compound & system & functional & remark & thermodynamic energy threshold E$_{thr}$ at 0 K [eV] \\
\hline
gas-phase dissociative ionization e⁻ + W(OMe) → W⁺ + OCH3 + 2 e⁻ & - & PBE0-D3(BJ)//ωB97X-D3(BJ) & not checked against measurements; a ground state's spin is unsure & 11.36 \\
dissociative electron capture by gaseous SnF$_{2}$Br$_{2}$ to give SnF$_{2}$Br⁻ and atomic bromine & - & B2GP-PLYP-D3(BJ)//ωB97X-D3(BJ) & not checked against measurements & -1.12 \\
gas-phase dissociative ionization e⁻ + SnMe(OMe)3 → SnMe(OMe)2 + OCH3⁺ (rearranged) + 2 e⁻ & - & ωB97M-V//ωB97X-D3(BJ) & not checked against measurements & 10.43 \\
gas-phase dissociative electron attachment e⁻ + Ti(NCO)(OMe)3 → Ti(OMe)3⁻ + NCO & - & r2SCAN-D4//ωB97X-D3(BJ) & not checked against measurements & 4.57 \\
gas-phase dissociative electron attachment e⁻ + Rh(acac)2 → Rh(acac)⁻ + acac & acac: acetylacetonato & ωB97M-V//ωB97X-D3(BJ) & not checked against measurements; a ground state's spin is unsure; spin-contaminated & 3.40 \\
gas-phase dissociative electron attachment e⁻ + PMe2(iPr) → PMe2⁻ + iPr & - & r2SCAN-D4//ωB97X-D3(BJ) & not checked against measurements & 2.10 \\
gas-phase dissociative electron attachment e⁻ + SiH3(CH2tBu) → SiH3 + CH2tBu⁻ & - & CCSD(T)//ωB97X-D3(BJ) & not checked against measurements & 3.46 \\
appearance of H⁺ from gaseous C$_{2}$HF$_{5}$ under electron impact (co-products: C$_{2}$F$_{5}$ + 2 e⁻) & parent molecule: pentafluoroethane & ωB97M-V//ωB97X-D3(BJ) & - & 17.82 \\
dissociative electron capture by gaseous SiOCl to give SiCl⁻ and atomic oxygen & - & PBE0-D3(BJ)//ωB97X-D3(BJ) & not checked against measurements & 4.18 \\
appearance of H⁺ from gaseous CoH(CO) under electron impact (co-products: Co(CO) + 2 e⁻) & - & PBE0-D3(BJ)//ωB97X-D3(BJ) & not checked against measurements & 16.63 \\
dissociative electron capture by gaseous WF$_{5}$(SH) to give WF$_{4}$(SH)⁻ and atomic fluorine & - & r2SCAN-D4//ωB97X-D3(BJ) & not checked against measurements; a ground state's spin is unsure & 2.84 \\
appearance of O⁺ from gaseous WOCl$_{4}$(OH$_{2}$) under electron impact (co-products: WCl$_{4}$(OH$_{2}$) + 2 e⁻) & - & PBE0-D3(BJ)//ωB97X-D3(BJ) & not checked against measurements & 19.66 \\
the gas-phase dissociative ionization e⁻ + SeO2Cl2 → SeO2Cl + Cl⁺ + 2 e⁻ & - & CCSD(T)//ωB97X-D3(BJ) & not checked against measurements & 14.95 \\
gas-phase dissociative electron attachment e⁻ + SnCl(NMe2) → SnCl + NMe2⁻ & - & r2SCAN-D4//ωB97X-D3(BJ) & not checked against measurements & 2.23 \\
the gas-phase dissociative ionization e⁻ + BCl2(NEtMe) → BCl2⁺ + NEtMe + 2 e⁻ & - & CCSD(T)//ωB97X-D3(BJ) & not checked against measurements & 12.73 \\
the gas-phase dissociative ionization e⁻ + HSCH2CH2SH → CH2SH⁺ + CH2SH + 2 e⁻ & parent molecule: 1,2-ethanedithiol & PBE0-D3(BJ)//ωB97X-D3(BJ) & not checked against measurements & 10.84 \\
gas-phase dissociative electron attachment e⁻ + SnMe3(Me-amd) → SnMe2(Me-amd)⁻ (rearranged) + CH3 & Me-amd: N,N'-dimethylacetamidinato & B2GP-PLYP-D3(BJ)//ωB97X-D3(BJ) & not checked against measurements & 0.96 \\
the gas-phase ion-pair formation e⁻ + SiH3(iPr-amd) → SiH3⁻ + iPr-amd⁺ (rearranged) + e⁻ & iPr-amd: N,N'-diisopropylacetamidinato & ωB97M-V//ωB97X-D3(BJ) & not checked against measurements & 7.99 \\
the gas-phase dissociative ionization e⁻ + SbO2(OH) → SbO2 + OH⁺ + 2 e⁻ & - & PBE0-D3(BJ)//ωB97X-D3(BJ) & not checked against measurements & 15.62 \\
appearance of I⁺ from gaseous ZnClI under electron impact (co-products: ZnCl + 2 e⁻) & - & ωB97M-V//ωB97X-D3(BJ) & not checked against measurements & 13.52 \\
the gas-phase ion-pair formation e⁻ + tBu-dad → (CH3)2CNCHCHNC(CH3)3⁺ (rearranged) + CH3⁻ + e⁻ & parent molecule: 1,4-di-tert-butyl-1,4-diazabutadiene & ωB97M-V//ωB97X-D3(BJ) & not checked against measurements & 8.14 \\
gas-phase reaction e + ZnI → Zn⁺ + I + 2e & - & B2GP-PLYP-D3(BJ)//ωB97X-D3(BJ) & not checked against measurements & 10.37 \\
the gas-phase dissociative electron attachment e⁻ + n-C4H10 → C2H5⁻ + C2H5 & parent molecule: butane & r2SCAN-D4//ωB97X-D3(BJ) & not checked against measurements & 3.72 \\
gas-phase ion-pair formation e⁻ + MgCl(OEt) → MgCl⁻ + OEt⁺ (rearranged) + e⁻ & - & r2SCAN-D4//ωB97X-D3(BJ) & not checked against measurements & 8.80 \\
the gas-phase dissociative electron attachment e⁻ + GeCl2(OH)2 → GeCl(OH)2 + Cl⁻ & - & B2GP-PLYP-D3(BJ)//ωB97X-D3(BJ) & not checked against measurements & 0.45 \\
gas-phase dissociative ionization e⁻ + AlCl2(NEt2) → AlCl(NEt2)⁺ + Cl + 2 e⁻ & - & B2GP-PLYP-D3(BJ)//ωB97X-D3(BJ) & not checked against measurements & 11.52 \\
the gas-phase ion-pair formation e⁻ + WF6(NHMe2) → WF5(NHMe2)⁺ + F⁻ + e⁻ & - & r2SCAN-D4//ωB97X-D3(BJ) & not checked against measurements & 8.55 \\
appearance of O⁺ from gaseous V(O)H under electron impact (co-products: VH + 2 e⁻) & - & r2SCAN-D4//ωB97X-D3(BJ) & not checked against measurements & 20.15 \\
RuBr(CO)$_{2}$⁺ + CO + 2e⁻ channel in electron ionization of gas-phase RuBr(CO)$_{3}$ & - & ωB97M-V//ωB97X-D3(BJ) & not checked against measurements & 9.80 \\
gas-phase ion-pair formation e⁻ + GeMe3(OMe) → GeMe3⁺ + OCH3⁻ + e⁻ & - & r2SCAN-D4//ωB97X-D3(BJ) & not checked against measurements & 8.72 \\
appearance of I⁺ from gaseous MnI(CO) under electron impact (co-products: Mn(CO) + 2 e⁻) & - & PBE0-D3(BJ)//ωB97X-D3(BJ) & not checked against measurements; includes a large, rough spin-orbit shift; a ligand is only loosely held, with no true bond & 13.63 \\
gas-phase EI fragmentation SiH$_{2}$Br$_{2}$ + e⁻ → [SiH$_{2}$Br]⁺ + Br + 2e⁻ & - & CCSD(T)//ωB97X-D3(BJ) & not checked against measurements & 11.67 \\